Calculated properties

[optB88-vdW//r2SCAN+rVV10] methylated amorphous SiO2 (a model of SiOCH), with 2.8 Si-CH3 and 1.4 OH per nm², reaction O-H* + Si2H6 → O-SiH3* + SiH4, 1.45 nm² cell (remark: r2SCAN+rVV10 missed its lab check on barriers; one patch of a glass that a learned potential made; the slab may have a lower form): ETS − EIS, with the adsorbed state as initial state (IS) = 1.92 eV, transition-state energy relative to the separated reactants = 1.31 eV
[PBE0-D3(BJ)//ωB97X-D3(BJ)] reaction MnF₃(g) → MnF₂(g) + F(g) (remark: not checked against measurements): BDE at 0 K = 3.10 eV
[scalar-relativistic PBE0] an isolated pair of neutral Pt and Au atoms, lowest electronic state found, relative to the separate atoms (remark: not checked against measurements): interaction energy at a separation of 1 Å = 344.1 eV, interaction energy at a separation of 1.1 Å = 216.9 eV
[CCSD(T)//ωB97X-D3(BJ)] gas-phase dissociative electron attachment e⁻ + AlMe(OH)2 → AlMe(OH) + OH⁻ (remark: not checked against measurements): reaction threshold energy from thermochemistry at 0 K = 3.81 eV
[LC-ωPBE-D3(BJ)/SMD//B3LYP-D4] the aqueous reaction H2O2 + Ge(OH)3(GeH3) → H2O + Ge(OH)3(OGeH3), undissociated molecules at 1 mol/L in pure water, no explicit solvent (remark: checked against only a few measurements): free-energy change ΔG from reactants to products at 25 °C = -365.0 kJ mol⁻¹
[HSE06 + transition-state theory with r2SCAN prefactors] interstitial H in loosely packed, low-density amorphous InGaZnO₄ (4.75 g/cm³), realization no. 7 of the 168-atom cell (remark: a learned potential made the glass; the activation energy is too high, to judge by measurements): activation energy Ea for diffusion of the defect with charge +1 between 100 and 400 °C = 1.60 eV, log10 D0 (cm²/s), q = +1, 100–400 °C = -0.9
[r2SCAN-D4//ωB97X-D3(BJ)] gaseous SbO⁻, triplet, anion of: antimony monoxide (remark: the singlet is spin-contaminated, so the true gap is probably about twice this): singlet–triplet electronic energy gap (ES − ET) = 0.23 eV
[r2SCAN+rVV10] OH-terminated amorphous Al₂O₃ (7.2 OH nm⁻²), reaction benzaldehyde → benzaldehyde* (bound by its C and its O), simulation cell cross-section 1.11 nm² (remark: one patch of a glass that a learned potential made; the slab has a lower form): partial charge of the reacting Al atom at the transition state from Bader analysis = 2.60 e, partial charge of the reacting C atom at the transition state from Bader analysis = 1.01 e
[LAK ΔSCF on r2SCAN geometries] amorphous In-Ga-O with In:Ga = 3:1, In atom (neighbours O at 2.10, 2.12, 2.15, 2.19, 2.22 and 2.41 Å; nearest metal Ga at 2.95 Å), melt-quench model no. 4, without defects (remark: not checked against measurements; a learned potential made the glass): indium 3d core-level binding energy minus its mean value in the film without defects = -0.17 eV
[ωB97M-V//ωB97X-D3(BJ)] gas-phase ion-pair formation e⁻ + InH3(NHMe2) → InH3⁻ + HNMe2⁺ + e⁻ (remark: not checked against measurements): reaction threshold energy from thermochemistry at 0 K = 8.57 eV
[scalar-relativistic MP2] isolated system of one neutral nitrogen atom and one neutral vanadium atom, lowest electronic state found, relative to the separated-atom limit (remark: not checked against measurements): interaction energy at a separation of 0.8 Å = 58.10 eV, interaction energy at a separation of 0.9 Å = 30.10 eV, interaction energy at a separation of 1 Å = 14.42 eV, interaction energy at a separation of 1.1 Å = 5.323 eV, interaction energy at a separation of 1.2 Å = -0.150 eV, interaction energy at a separation of 1.3 Å = -3.409 eV
[HSE06] wurtzite GaN with 50% Sc on the cation sublattice, σ = 0, monodomain, single SQS configuration, Ga₂₄Sc₂₄N₄₈ (remark: not checked against measurements): e33 = 2.50 C/m², e31 = -0.57 C/m², e15 = -0.17 C/m², piezoelectric modulus e31,f of a laterally clamped film = -2.58 C/m²